DFT results

With DFT-HSE06, we obtain for Zr2PdAu3 (P4mm) an elastic constant C33 of 316.1 GPa, an elastic constant C44 of 68.65 GPa and a Poisson's ratio (Hill average) of 0.329.